DFT results

Crystal  Theory  Remark  Result
cubic Ni₃Ge(100)/tetragonal Cu₂ZnSnS₄(001)  r2SCAN+rVV10  this method failed a lab check: work of separation  work of separation 3.50 J m⁻²
orthorhombic Sr₃Sn₂O₇(100)/tetragonal Ba₂CaWO₆(001)  r2SCAN+rVV10  -  work of separation 2.19 J m⁻²; smallest cross-interface atomic separation 1.99 Å; interfacial dipole -0.72 eV
Pb(001)/CoSi₂(111) (fluorite type)  r2SCAN+rVV10  -  work of separation 1.69 J m⁻²; min(W_sep, 2γ_metal) 0.93 J m⁻²; Young's contact angle 0 deg; interfacial spacing d 2.13 Å
Pb(111)/B-terminated NbB₂(0001) (aluminium diboride type)  r2SCAN+rVV10  -  work of separation 1.49 J m⁻²; min(W_sep, 2γ_metal) 0.93 J m⁻²; Young's contact angle 0 deg; interfacial spacing d 2.49 Å